hexagonal MnP2O7 (space group #176) by r2SCAN+U → formation energy per atom -2.2 eV/atom
monoclinic SbTe2Se6 (space group #12) by r2SCAN+D4 → interlayer sliding barrier 1.47 meV/Å^2, interlayer slip barrier (harder-to-shear interface if there are two) 1.47 meV/Å^2
orthorhombic RhPt2 (space group #71) by r²SCAN → compression modulus 247 GPa
tetragonal MgBeSn2As4 (space group #82) by r2SCAN+rVV10 → modulus of rigidity (G) 33 GPa, Young's modulus of elasticity 84 GPa